Within WC, magnesite (MgCO3) in R-3c (-0.75% biaxial strain in the (0001) plane) is found to have a hole mass (harmonic mean over directions) of 2.894 m_e, an energy relative to the unstrained cell of 0.926 meV/atom and a mean in-plane stress, positive in tension of -2.123 GPa.
Zr2Ir3In2 in R-3m was studied in DFT (PBEsol), where its phonon-limited resistivity at 300 K equals 16.6 μΩ cm.
Al$_2$RhRu$_2$Mo in P4mm was studied in revTPSS, where its formation energy equals -0.52 eV/atom.
Within HSE06 hybrid DFT, GaAu$_2$Y$_3$ in P4/mmm is found to have a bulk modulus of 80 GPa.
Within evGW0@r2SCAN, B$_3$N$_2$P in Imm2 (+3.6% biaxial strain in the (100) plane, other dimensions held) is found to have a calculated smallest direct gap of 1.647 eV.
Within DFT (PBEsol), AlAs4GaIn4P2 in No. 8 (-1.5% isotropic strain within the (001) plane) is found to have an energy relative to the unstrained cell of 4.975 meV/atom and a mean in-plane stress, positive in tension of -2.133 GPa.
Cd2Hg3S3Se2 in Imm2 (+2.4% biaxial strain in the (001) plane, other dimensions held) was studied in r2SCAN meta-GGA, where its mean distance to the nearest neighbour equals 2.623 Å, its shortest distance from Hg to its first shell of neighbours equals 2.613 Å and its longest distance from Hg to its first shell of neighbours equals 2.702 Å.
Within r2SCAN-L, IrNiHf$_2$ in Fm$\bar{3}$m is found to have a density of states within about 0.2 eV of the Fermi level of 0.810 states/eV per atom.
Within HSE06 hybrid DFT, ScInCu$_2$Se$_3$S in P1 (on the lattice of Cu2InAlSe3S) is found to have a lowest optical phonon at the zone centre (negative if imaginary) of 48.08 cm⁻¹.
Within DD-PBE0, BBr$_3$ in P6$_3$/m (at 4 GPa) is found to have a calculated band gap of 5.47 eV.
Rh$_4$Nb$_4$SbP$_3$ in P$\bar{4}$3m was studied in optB88-vdW, where its formation energy equals -0.35 eV/atom.
Within optB88-vdW, BiIn$_4$Sb$_3$ in P$\bar{4}$3m is found to have a volume of 38.0 Å³/atom.